Simulation summary

(1 1 1) cubic UGe₃ surface in Pm-3m, cubic, 4.8 Å thick film | r²SCAN+SOC | work function Φ 3.93 eV
Mo2C in P-31m, Si substituting for C (site 1 of 2), 1 in 9 | HSE06 hybrid DFT | average DOS within approximately ±0.4 eV of the Fermi level 0.444 states/eV per atom
Pt₃TeS₄Se, atomically thin sheet | HISS | computed widest band gap in the vicinity of the Fermi level 2.570 eV | computed gap between the highest occupied and lowest unoccupied levels 2.570 eV
Ba2MgAsSb in Cmc21, (100) surface, 9.5 Å film | HISS+SOC | computed minimum direct energy gap 1.319 eV
Mg14GaSn in P-6m2, neutral Ga-on-Mg antisite (next to 12 Mg), 32-atom cell | r2SCAN meta-GGA | average DOS within approximately ±0.4 eV of the Fermi level 0.390 states/eV per atom
tetragonal Co₂B in I4/mcm, tetragonal | PBEsol+DMFT | largest paramagnetic-state d-shell local moment at long times 0.458 μB | largest instantaneous d-shell magnetic moment 1.493 μB
HfZr2TiO8 in Imm2 | HSE06 hybrid DFT (remark: doubtful: it includes the strain energy of another functional's geometry) | E_f -3.52 eV atom⁻¹
tetragonal Ni₁₂Sn₃Sb in P4/mmm, tetragonal, Mn atom occupying a Ni lattice site (site 2 of 5), doped with 4.17% manganese | DFT (PBEsol) | average DOS within approximately ±0.4 eV of the Fermi level 0.696 states/eV per atom | spin polarization near the Fermi level -6.71 % | total spin moment m_s of the cell 2.615 μB | largest local spin magnetic moment μ_spin 2.680 μB
monoclinic AlSbSe₄ in C2/m, monoclinic, neutral Al self-interstitial, calculated in a cell of 36 atoms | r²SCAN+D3(BJ) | maximum host-atom displacement 0.193 Å
(0 1 0) monoclinic PbHfO₃ surface in P2₁/m, monoclinic, 6.9 Å thick film | HSEsol | valence band maximum below the vacuum level 6.27 eV
In2GaP2As in I-4m2, Mg substituting for Ga, 1 in 5 | r²SCAN+D3(BJ)-ATM | substitution energy 0.22 eV
(0 1 0) orthorhombic SrCuCo₂F₈ surface in Cmmm, orthorhombic, 3.6 Å thick film | HSE06 hybrid DFT | E_vac − E_CBM 5.39 eV
(1 0 0) orthorhombic Ta₅Cr surface in Cmmm, orthorhombic, 9.2 Å thick film | WC | work function Φ 4.43 eV
monoclinic Ti₂Pt₃Se₁₀ in C2/m, monoclinic, atomically thin sheet, 1L | r²SCAN+D3(BJ) | E_f -0.67 eV atom⁻¹
(11-20) rhombohedral Sr₂AgO₂Br surface in R-3m, rhombohedral, 6.0 Å thick film | DFT (PBEsol) | E_vac − E_CBM 1.84 eV
tetragonal ordered ScSbSe₀.₂₅S₀.₇₅ in I4mm, tetragonal | PET-OMAD-S (machine-learned potential) | highest zone-center phonon frequency of the computed cell 280.2 cm-1
orthorhombic NbMoCo₂Si₂ in Pmn2₁, orthorhombic | TM (remark: doubtful: it includes the strain energy of another functional's geometry) | E_f -0.72 eV atom⁻¹
orthorhombic ordered Sb₂Se₀.₅Te₂.₅ in Imm2, orthorhombic | SG4 (remark: doubtful: it includes the strain energy of another functional's geometry) | E_f -0.02 eV atom⁻¹
tetragonal ZrNb₃C₂N₂ in P4/mmm, tetragonal, Hf atom occupying a Zr lattice site, 1 of 4 replaced | r2SCAN meta-GGA | average DOS within approximately ±0.4 eV of the Fermi level 0.380 states/eV per atom
monoclinic CoTeI in P2₁/m, monoclinic, atomically thin sheet, 1L | rev-vdW-DF2 | E_vac − E_CBM 4.40 eV
CrRh7 in Fm-3m, neutral Cr vacancy, 32-atom cell | DFT (PBEsol) | average DOS within approximately ±0.4 eV of the Fermi level 1.138 states/eV per atom | spin polarization near the Fermi level 11.83 % | largest local spin magnetic moment μ_spin 1.911 μB
(10-10) hexagonal Zr₂NiZn₃ surface in P6₃/mmc, hexagonal, 13.2 Å thick film | r2SCAN meta-GGA | work function Φ 3.67 eV
(0 1 0) orthorhombic ordered Mg₀.₅Cd₀.₅S surface in Pmmn, orthorhombic, 15.9 Å thick film | DFT (PBEsol) | E_vac − E_CBM 4.04 eV
rhombohedral ordered In₀.₇₅Ga₀.₁₂₅Al₀.₁₂₅P in R3m, rhombohedral, neutral P vacancy (site 4 of 8), calculated in a cell of 48 atoms | HSE06 hybrid DFT (remark: doubtful: a hybrid seldom loses a moment, so this one has probably kept a false state from its start) | computed widest band gap in the vicinity of the Fermi level 0.759 eV | computed gap between the highest occupied and lowest unoccupied levels 0.000 eV | total spin moment m_s of the cell 0.000 μB | largest local spin magnetic moment μ_spin 0.000 μB